Compound & Space group & System & observed & Functional & Result \\
\hline
KBe2Br3Cl2 & C2 & - & - & r2SCAN+rVV10 & enthalpy of formation -1.6 eV per atom \\
LiPHF$_5$ & P1 & - & - & HSE06 & computed direct gap E$_g$^dir 9.81 eV \\
ThGeO$_4$ & I4$_1$/amd & - & linear thermal expansion coefficient 4.2 10⁻⁶/K (β, zircon, along c, 293 to 793 K) & r2SCAN, quasi-harmonic to first order & mean linear thermal expansion coefficient at room temperature from r2SCAN 2.4 10⁻⁶/K; mean α$_L$ (r²SCAN, 300–1000 K) 3.3 10⁻⁶/K; Grüneisen γ (300 K, r²SCAN) 0.54 \\
UNbVO$_8$ & P$\bar{1}$ & - & - & r2SCAN+rVV10 & mean atomic volume 13 Å³/atom \\
Mo(PO4)N & Cmc21 & - & - & TASK & computed E$_g$,dir^TASK − E$_g$,fund^TASK 0.04 eV \\
LiNb2O4 & Pmma & - & - & r²SCAN & enthalpy of formation -2.6 eV per atom \\
CdUO$_4$ & R$\bar{3}$m & temperature: 600, doping: 20 & - & r²SCAN & ratio of best-axis to polycrystalline power factor (p-type) 1.07 \\
ordered Ge$_{0.5}$Si$_{0.5}$As & P6$_3$/mmc & - & - & r2SCAN+rVV10 & m*$_{DOS}$,e 0.605 m0; effective electron mass m$_n$* in the direction of lowest mass 0.263 m0; electron effective mass in the heaviest direction 0.312 m0; CB to CB+1 separation ΔE at the CBM k-point 0.29 eV; hole density-of-states effective mass 0.444 m0; m$_h$* along the lightest direction 0.119 m0 \\
RbAgTa$_2$O$_6$ & R3m & - & - & r²SCAN & net magnetic moment μ 0.0 μ_B/atom \\
CsRbCl2 & Fm-3m & - & - & r2SCAN+rVV10 & mean atomic volume 32 Å³/atom \\
AgNbCl$_6$ & R$\bar{3}$ & - & - & r2SCAN+rVV10 & low-frequency dielectric constant 12 \\
Ag3MoO3F3 & R3 & - & - & r²SCAN & net magnetic moment μ 0.0 μ_B/atom \\
Sr$_2$GaO$_3$Cl & P4/nmm & - & - & r²SCAN & maximum phonon frequency ω$_{max}$ at the Gamma point (no NAC) 647 cm-1; frequency of the most intense IR-active mode 303 cm-1; relative contribution of the strongest band to the total infrared intensity 34 %; integrated intensity of the strongest infrared band 1296 km/mol per formula unit; total IR intensity per unit volume 34.55 km/mol per Å³ \\
Ra$_2$BaI$_3$F$_3$ & P4/nmm & - & - & r²SCAN & enthalpy of formation -3.2 eV per atom \\
YAu$_2$Si$_2$ & I4/mmm & - & - & PBEsol, Reuss's bound at 300 K & Reuss-averaged bulk modulus at room temperature (PBEsol) 121 GPa \\
InOBr & Pmmn & - & - & r2SCAN+rVV10 & m$_e$* 0.29 m0 \\
HfZrSn$_2$O$_8$ & P2 & - & - & r²SCAN & enthalpy of formation -2.8 eV per atom \\
NbS2Cl2 & C2/m & - & - & r2SCAN+rVV10 & interlayer slip barrier per unit area 4.06 meV/Å²; energy barrier for interlayer sliding at the more resistant gap if two exist 4.06 meV/Å² \\
NaLiWO4 & Cc & - & - & r²SCAN & enthalpy of formation -2.4 eV per atom \\
Co$_2$Ni$_2$BeB$_4$ & Immm & - & - & r²SCAN & density ρ 6.53 g/cc; signed distance to the hull of all other phases (positive above) 65 meV atom⁻¹; cohesive energy of the solid 5.48 eV per atom; density of states at the Fermi energy 0.45 per eV per atom \\
NiAl$_2$ & Fm$\bar{3}$m & - & - & r²SCAN & electrical resistivity at 300 K 5 μΩ cm \\
CsLiBe$_2$Cl$_6$ & P1 & - & - & HSE06 & computed direct gap E$_g$^dir 7.62 eV \\
Tl$_2$HgGeTe$_4$ & I$\bar{4}$2m & - & - & r2SCAN with spin-orbit coupling & signed inversion gap at the r2SCAN level (positive if normal, negative if inverted) 0.81 eV \\
Ga$_2$ZrS$_4$ & P3m1 & - & - & r2SCAN+rVV10 & enthalpy of formation -1.2 eV per atom \\